DFT results

We ran GW (G₀W₀@r²SCAN) on MgCd3Se4 (space group R3m) and found that its computed band gap is 1.9 eV.